| formula | space group | system | functional | remark | result |
|---|---|---|---|---|---|
| adsorbate-free Ir(111) | - | band of the umbrella of CH3 bonded to N (mixed with the antisymmetric deformation of CH3 bonded to Si; 2 modes per cell) at the reacting site before the step SiMe3* → SiMe2* + Me* (earlier: SiMe3(NMe2) dissociates at its bond to NMe2), 1.0 nm² cell | DFT (PBEsol) | not checked against measurements | IR intensity per cell from the dynamic dipole normal to the surface 6.0 km/mol |
| bixbyite-type Y2O3(111) prehydroxylated with 3.1 OH/nm² in bridge sites, after uptake of 3.1 HCl/nm² | - | 1.94 nm² cell | rev-vdW-DF2//r2SCAN+rVV10 | a rebuilt layer, which a real surface needn't reach | vacuum level shift relative to the unmodified surface, referenced to the electrostatic potential deep in the slab 0.85 eV |
| aqueous-phase H2PO4⁻ attack cleaving the B–O linkage of a BF2-OSi(OH)3 cluster representing borosilicate glass | - | 3 further explicit waters, etchant at 1 mol/L, an alternative to the lowest path found, associative path | ωB97M-V/C-PCM//B3LYP-D4 | this method missed its lab check; rough, as a constrained structure stands in for a saddle | activation free energy at 25 °C (largest rise from the reactants or any earlier minimum) 83.1 kJ mol⁻¹ |
| α-cristobalite SiO2(101) with 4.9 single silanols per nm² | - | C atom (in C8H21N2Sn; bonded to 3 H and N; one of 4 alike) of the adsorbed product of the step O-H* + Sn(tBu)(NMe2)3 → O-Sn(tBu)(NMe2)2* + HNMe2, coverage 0.61 per nm² | PBEsol ΔSCF on r2SCAN+rVV10 geometries | its lab check passed, but had no case like this; the product may have lower forms | C 1s binding energy (referenced to the vacuum level of the adsorbate-free surface, calibrated to one measured line) 291.34 eV |
| rhodium silicide (RhSi) | Pnma | solute Na atoms, rich limits set by the pure elements or spontaneous vacancies, ignoring other compounds | DFT (r2SCAN) | this method missed its lab check; this route is in doubt | activation energy for Si-vacancy-mediated diffusion at equilibrium under Rh-rich conditions, referenced to the most stable site 2.02 eV; Si-rich equilibrium activation enthalpy of diffusion via V_Si, with its most stable site as the zero of energy 5.02 eV |
| SiH3SiH2SiH2 on tetragonal MoSi2(112), Si-terminated, precovered with C6H6 (1.8 nm⁻²) | - | 1.65 nm² cell | optB88-vdW//rev-vdW-DF2 | the same calculation in rev-vdW-DF2 missed its lab check on clean surfaces; an adsorbed state may be short-lived | formation energy (reference species: SiH4(g), H2(g)) -0.92 eV |
| amorphous In-Ga-Zn-O (In:Ga:Zn = 1:1:4) | - | Zn atom (bonded to 4 O; 3.76 Å from the defect) at interstitial H (charge -1; as a hydroxyl; nearest metals Zn at 2.3 Å, Zn at 2.5 Å, Zn at 2.5 Å, Zn at 2.6 Å and Ga at 2.9 Å) | LAK on r2SCAN geometries | such values missed their lab check; a learned potential made the glass; it may ionize in a larger cell; metals trap two of the electrons, and in HSE06 such forms are almost never as stable as charge +1; includes a lasting rearrangement of the glass | ⁶⁷Zn C_Q -20.7 MHz |
| the aqueous cleavage of the Ge-H bond of Ge(SiH3)3-H (a cluster model of SiGe) by HF with H3O⁺ | - | 3 further explicit waters, etchant at 1 mol/L, its parts already together, direct path with no adduct | ωB97M-V/SMD//B3LYP-D4 | this method missed its lab check; the change with temperature is unreliable; ωB97M-V's barriers for Ge and SiGe are far above those from measured etch rates | activation free energy at 80 °C (largest rise from the reactants or any earlier minimum) 150.8 kJ mol⁻¹; lg(k/s⁻¹) per bond from Eyring theory at 80 °C and c(preassociated etchant) = 1 mol/L -9.4 |
| gaseous BMe2(NHMe) | - | name: dimethyl(methylamino)borane | binary-encounter-Bethe (BEB) theory on G0W0 levels//ωB97X-D3(BJ) | not checked against measurements | Maxwellian EII rate coefficient at kT_e = 2 eV 2.6e-16 m³/s; Maxwellian EII rate coefficient at kT_e = 3 eV 2.4e-15 m³/s; Maxwellian EII rate coefficient at kT_e = 5 eV 1.7e-14 m³/s; Maxwellian EII rate coefficient at kT_e = 10 eV 9.5e-14 m³/s |
| amorphous InZnO_x (In/Zn = 2/1) | - | In atom (bonded to 5 O; 3.27 Å from the defect) at an O vacancy with one H 2.8 Å away (charge -1; as H on metal; the missing O was bonded to 3 In; the metals nearest to the vacant site are In at 1.4 Å, Zn at 2.0 Å, Zn at 2.4 Å, In at 2.5 Å and Zn at 3.2 Å) | DFT (r2SCAN) | not checked against measurements; a learned potential made the glass; the structure isn't a minimum in HSE06; it may ionize in a larger cell; metals trap two of the electrons, and in HSE06 such forms are almost never as stable as charge +1; without the cell's charged background, about 0.2 eV higher per unit of positive charge; with the core hole its sign may differ | In 1s binding energy shift without final-state effects, relative to the In average in the defect-free film 0.34 eV; initial-state In 1s core-level shift (CLS) from the same atom's binding energy in the pristine structure -0.07 eV |
| BN | F-43m | Be on B's site, charge -1, atom: N with 3 B at 1.52 Å and 1 Be at 1.65 Å, 1.6 Å from the defect | PBEsol ΔSCF on r2SCAN geometries | such values missed their lab check | N 1s core-level binding energy shift from the defect-free crystal -1.63 eV |
| amorphous InGaZnO4 surface with 6.9 OH groups per nm² | - | band of the bend of OH bonded to Ga and In (the 2nd highest in wavenumber of 4 such; one mode per cell) at the reacting site before the step O-H* + O-AlCl2* → (O)2AlCl* + HCl (earlier: AlCl3 monomer binds at O-H and loses Cl as HCl), 1.2 nm² cell | rev-vdW-DF2 | such values missed their lab check in r2SCAN+rVV10; one small patch, and a learned potential made the glass; other bonds also changed, which the equation doesn't show | harmonic wavenumber 944 cm^-1 |